Relaxed structures from a DFT study of the reaction Al(CH3)3* → Al(CH3)2* + CH3* on Al-terminated θ-CuAl2(001) precovered with 6.8 I per nm²

They can include metastable forms and reference structures, such as a clean host or a free molecule. Learned potentials proposed many of the starting structures, and made any amorphous part.

A slab (Al64Cu24I10), relaxed in rev-vdW-DF2 with the first 48 atoms held:
98
Lattice="12.0884 0 0 0 12.0884 0 0 0 27.5" pbc="T T F"
Al 3.979 0.957 6
Al 10.023 0.957 6
Al 0.957 2.065 6
Al 7.001 2.065 6
Al 5.088 3.979 6
Al 11.132 3.979 6
Al 2.065 5.088 6
Al 8.11 5.088 6
Al 3.979 7.001 6
Al 10.023 7.001 6
Al 0.957 8.11 6
Al 7.001 8.11 6
Al 5.088 10.023 6
Al 11.132 10.023 6
Al 2.065 11.132 6
Al 8.11 11.132 6
Cu 0 0 7.218
Cu 6.044 0 7.218
Cu 3.022 3.022 7.218
Cu 9.066 3.022 7.218
Cu 0 6.044 7.218
Cu 6.044 6.044 7.218
Cu 3.022 9.066 7.218
Cu 9.066 9.066 7.218
Al 2.065 0.957 8.435
Al 8.11 0.957 8.435
Al 5.088 2.065 8.435
Al 11.132 2.065 8.435
Al 0.957 3.979 8.435
Al 7.001 3.979 8.435
Al 3.979 5.088 8.435
Al 10.023 5.088 8.435
Al 2.065 7.001 8.435
Al 8.11 7.001 8.435
Al 5.088 8.11 8.435
Al 11.132 8.11 8.435
Al 0.957 10.023 8.435
Al 7.001 10.023 8.435
Al 3.979 11.132 8.435
Al 10.023 11.132 8.435
Cu 0 0 9.653
Cu 6.044 0 9.653
Cu 3.022 3.022 9.653
Cu 9.066 3.022 9.653
Cu 0 6.044 9.653
Cu 6.044 6.044 9.653
Cu 3.022 9.066 9.653
Cu 9.066 9.066 9.653
Al 9.97 0.883 10.655
Al 9.978 6.943 10.669
Al 11.194 3.911 10.824
Al 5.077 3.981 10.838
Al 2.088 5.137 10.784
Al 8.085 5.084 10.794
Al 6.988 8.146 10.831
Al 8.085 11.14 10.85
Al 2.095 11.164 10.812
Al 3.976 1.01 10.873
Al 0.974 1.996 10.921
Al 7.003 2.122 10.853
Al 4.001 7.073 10.907
Al 0.956 8.119 10.887
Al 11.117 9.988 10.906
Al 5.11 10.063 10.933
Cu 9.076 3.072 12.044
Cu 6.089 0.129 12.12
Cu 2.934 3.146 12.143
Cu 0.043 5.972 12.119
Cu 6.11 6.087 12.151
Cu 3.033 9.204 12.195
Cu 9.013 9.166 12.166
Cu 0.057 11.938 12.177
Al 10.78 1.706 13.048
Al 9.875 5.212 12.958
Al 4.011 5.237 13.137
Al 10.737 7.783 13.107
Al 5.062 2.199 13.204
Al 7.06 4.023 13.246
Al 5.147 8.158 13.236
Al 8.072 1.133 13.343
Al 2.079 7.213 13.326
Al 6.986 10.13 13.267
Al 2.168 1.148 13.39
Al 9.97 11.156 13.395
Al 4.166 11.266 13.385
Al 7.951 7.216 13.466
Al 1.415 4.559 13.693
Al 1.499 10.545 13.697
I 12.025 2.167 15.222
I 0.111 8.296 15.172
I 7.918 2.776 15.638
I 4.221 7.386 15.61
I 5.891 10.908 15.623
I 4.085 2.304 15.664
I 8.094 7.166 16.041
I 9.841 11.009 15.992
I 2.032 11.076 16.239
I 1.435 5.1 16.306
